| formula | symmetry | system | theory | calculated smallest valence-to-conduction band gap at the same k-point [eV] |
|---|---|---|---|---|
| MgCdHg2Te4 | R3m | (11-20) surface, 4.6 Å film | HSE12 | 2.696 |